At the r2SCAN on r2SCAN+rVV10 geometries level, a C atom (bonded to O and Co, and to O of the surface) of intact adsorbed dicobalt hexacarbonyl tert-butylacetylene on bare monoclinic ZrO2(-111) (coverage 0.75 per nm²) (remark: at best metastable, as a reacted form is lower) shows a Bader charge of C (ground state) of 1.33 e.
According to r2SCAN on r2SCAN+rVV10 geometries, a C atom (in C6H4N3; bonded to H and 2 C; one of 4 alike) of reacted benzotriazole (split into C6H4N3 (on Hf) and H (on O)) on bare monoclinic HfO2(-111) (coverage 0.76 per nm²) (remark: other products may be lower) has a Bader charge of C (ground state) of -0.03 e, a Bader charge of C (with the core hole, counting its charge) of -1.21 e, an adsorbate's gain of Bader electrons with the core hole (which overstates the charge transfer) of 0.14 and a range of the initial-state C 1s shifts over the like atoms (highest less lowest) of 0.23 eV.